rhombohedral Cs2O (R-3m, #166) was studied in GGA-PBEsol, where its density equals 4.602 g/cm³, its mean distance to the nearest neighbour equals 2.811 Å, its lattice constant a equals 4.108 Å, its lattice constant c equals 41.74 Å and its mean distance from the Cs site to its 3 nearest neighbours equals 2.811 Å. In experiments on Cs2O (hexagonal, R-3m), the density is 4.65 g/cm³ (298 K).
monoclinic FeCSi (C2/m, #12) (opposite spins on successive (010) layers) was studied in r²SCAN, where its density equals 5.590 g/cm³ and its mean distance to the nearest neighbour equals 1.885 Å.
orthorhombic TaRuCuPt (Pmmm, #47) was studied in r²SCAN, where its density equals 15.57 g/cm³, its mean distance to the nearest neighbour equals 2.637 Å, its lattice constant a equals 3.588 Å, its lattice constant b equals 3.865 Å, its lattice constant c equals 4.158 Å and its mean distance from the Cu site to its 12 nearest neighbours equals 2.741 Å.
Within GGA-PBEsol, monoclinic InSeO3Cl (P2_1/m, #11) is found to have a density of 4.266 g/cm³, a mean distance to the nearest neighbour of 1.927 Å, a lattice constant a of 5.091 Å, a lattice constant b of 6.785 Å, a lattice constant c of 6.301 Å and a β of the conventional cell of 97.44 °.
Within r²SCAN, monoclinic Mg2SnBeSe4 (C2/m, #12) is found to have a density of 4.880 g/cm³, a mean distance to the nearest neighbour of 2.682 Å, a lattice constant a of 12.91 Å, a lattice constant b of 3.858 Å, a lattice constant c of 6.839 Å and a β of the conventional cell of 100.5 °.
trigonal NaCoRhF6 (P312, #149) was studied in r²SCAN, where its density equals 4.312 g/cm³, its mean distance to the nearest neighbour equals 2.030 Å, its lattice constant a equals 5.289 Å, its lattice constant c equals 4.750 Å and its mean distance from the Na site to its 6 nearest neighbours equals 2.286 Å.
Within r²SCAN, tetragonal Ca2TaO4 (I4/mmm, #139) is found to have a density of 5.731 g/cm³, a mean distance to the nearest neighbour of 2.058 Å, a lattice constant a of 3.973 Å, a lattice constant c of 11.93 Å and a mean distance from the Ca site to its 9 nearest neighbours of 2.674 Å.
orthorhombic C3H5As3O8 (Cmc2_1, #36) was studied in rVV10, where its density equals 2.993 g/cm³, its mean distance to the nearest neighbour equals 1.410 Å, its lattice constant a equals 17.11 Å, its lattice constant b equals 9.210 Å, its lattice constant c equals 5.546 Å and its mean distance from the As site to its 2 nearest neighbours equals 1.686 Å.
trigonal W5TiN6 (P3m1, #156) was studied in r²SCAN, where its density equals 12.39 g/cm³, its mean distance to the nearest neighbour equals 1.963 Å, its lattice constant a equals 2.956 Å, its lattice constant c equals 18.61 Å and its mean distance from the Ti site to its 4 nearest neighbours equals 1.910 Å.
Within r²SCAN, rhombohedral MgLu2SiSe6 (R-3, #148) is found to have a density of 6.051 g/cm³, a mean distance to the nearest neighbour of 2.583 Å, a lattice constant a of 6.840 Å, a lattice constant c of 17.80 Å and a mean distance from the Lu site to its 6 nearest neighbours of 2.806 Å.
Within r²SCAN, tetragonal Hg2Cd2S3Se (P4/mmm, #123) is found to have a density of 7.753 g/cm³, a mean distance to the nearest neighbour of 2.768 Å, a lattice constant a of 5.535 Å, a lattice constant c of 5.601 Å and a mean distance from the Hg site to its 6 nearest neighbours of 2.779 Å.
tetragonal SrPbIn2Al2Te8 (P422, #89) was studied in r²SCAN, where its density equals 5.381 g/cm³, its mean distance to the nearest neighbour equals 2.791 Å, its lattice constant a equals 8.361 Å, its lattice constant c equals 7.060 Å and its mean distance from the Pb site to its 8 nearest neighbours equals 3.460 Å.
Within r²SCAN, orthorhombic PdNiCuSb (Pmmm, #47) is found to have a density of 10.10 g/cm³, a mean distance to the nearest neighbour of 2.668 Å, a lattice constant a of 3.756 Å, a lattice constant b of 3.789 Å, a lattice constant c of 4.049 Å and a mean distance from the Sb site to its 12 nearest neighbours of 2.734 Å.
tetragonal BaTiSn2O6 (P4mm, #99) was studied in GGA-PBEsol, where its density equals 6.562 g/cm³, its mean distance to the nearest neighbour equals 2.103 Å, its lattice constant a equals 4.006 Å, its lattice constant c equals 8.180 Å and its mean distance from the Ti site to its 6 nearest neighbours equals 1.977 Å.
Cu8SiGe3S12 (P1) was studied in r²SCAN, where its density equals 4.159 g/cm³, its mean distance to the nearest neighbour equals 2.214 Å, its lattice constant a equals 6.333 Å, its lattice constant b equals 6.467 Å, its lattice constant c equals 11.11 Å and its mean distance from the Cu site to its first shell of neighbours equals 2.438 Å.
Within r²SCAN+D3(BJ), monoclinic Zn4SbP3Br4 (Cm, #8) is found to have a density of 4.369 g/cm³, a mean distance to the nearest neighbour of 2.367 Å, a lattice constant a of 8.401 Å, a lattice constant b of 7.350 Å, a lattice constant c of 10.02 Å and a β of the conventional cell of 102.1 °.